Calculated properties

orthorhombic CaCl<sub>2</sub> (space group Pnnm, No. 58)
functional: DFT-PBE
lowest q = 0 optical phonon frequency ν<sub>opt</sub> (minus sign if imaginary): 22.72 cm⁻¹
relative permittivity ε<sub>r</sub> (electronic contribution, averaged over directions): 2.741
directionally averaged long-wavelength refractive index: 1.656
experiment: refractive index 1.52 (at 589 nm, 298 K)

Al<sub>2</sub>NP (space group R3m, No. 160), -0.75% biaxial strain in the (0001) plane
functional: revPBE
lowest q = 0 optical phonon frequency ν<sub>opt</sub> (minus sign if imaginary): 151.3 cm⁻¹